DFT results

MgCu2SiS2Se2 (space group Fmm2) | DFT-r2SCAN | formation energy -0.74 eV per atom